DFT results

When Y_Ba (site 2 of 2) in 9R-RuBaO₃ [R3̄m, No. 166] (1 in every 6 substituted) is calculated with HSE06 (remark: doubtful: the cell isn't fully relaxed), the density of states within about 0.4 eV of the Fermi level is 0.219 states/eV per atom. We ran r2SCAN+rVV10 on MoOCl4 [I4] and found that its volume is 23 Å³ per atom. When Mn_Zn in chalcopyrite SnZnAs₂ (1 in every 8 substituted) is calculated with r²SCAN, the net spin moment of the cell is 5 μB and the largest spin moment on one atom is 4.287 μB. When Ti_In in Al₃InPAs₃ [R3m, No. 160] (1 in every 4 substituted) is calculated with r2SCAN+D3(BJ)-ATM, the net spin moment of the cell is 1 μB and the largest spin moment on one atom is 0.771 μB. When v_Hg (q = 0) (site 2 of 2) in Hg₃CdS₂Te₂ [Amm2, No. 38] (32 atoms per supercell) is calculated with PBEsol, the mean outward shift of the defect site's first shell of neighbours is -0.319 Å and the largest shift of a host atom is 0.581 Å. We ran SevenNet-0 (machine-learned potential) on the (100) face of NbTa₂Ge₂ [P4/mbm, No. 127] (slab thickness = 10.2 Å) and found that its surface energy is 2.2 J/m². We ran AM05 on Cd substituting for Mg in Ba3Mg2Al7 [C2/m] (1 in 6) (remark: doubtful: it includes the strain energy of another functional's geometry) and found that its substitution energy is -0.2 eV. We ran PBEsol on Mg4ZnSTe2Se2 [P1] and found that its volume is 27 Å³ per atom. When a (001) film of TiRh (about 8 Å thick, with Au for the outermost Rh) is calculated with r²SCAN, the magnetic moment is 0.1 μB per atom. When In₂S₂Se [R3̄m, No. 166] is calculated with HSE06+D3, the calculated band gap is 1.2 eV. When the (100) surface of SrNiSiN [P4/nmm] (5.6 Å film) is calculated with v2-sregTM, the work function is 3.3 eV. We ran r²SCAN on Ir4SeO7 [P1] (far pair) and found that its density of states within about 0.4 eV of the Fermi level is 0.503 states/eV per atom and its interaction energy of the pair (negative for attraction) is -0.844 eV.